First-principles data

Formula  Space group  Theory  Result  observed
perovskite KCoF3  Pm-3m  r2SCAN+U  calculated VBM–CBM gap 3.88 eV  -
Cu6Sn5  C2/c, No. 15  PBEsol  stiffness matrix element C33 148 GPa; stiffness matrix element C44 35.6 GPa; stiffness matrix element C66 41.7 GPa  -
Zr3Al  Pm-3m  r2SCAN+D3  isotropic shear modulus 61.4 GPa; polycrystalline Young's modulus E 154 GPa; ν_iso 0.256; stiffness matrix element C11 158 GPa; stiffness matrix element C12 79.1 GPa; stiffness matrix element C13 79.1 GPa  Young's modulus = 135 GPa (L1_2)
hcp Hf  -  r2SCAN+D4  stiffness matrix element C33 205 GPa; stiffness matrix element C44 61.1 GPa; stiffness matrix element C66 60.3 GPa  C33 = 196.9 GPa (α, hcp, single crystal, 298 K, adiabatic), C44 = 55.7 GPa (hexagonal, single crystal, 293 K), C66 = 51.9 GPa (hexagonal, single crystal, 298 K)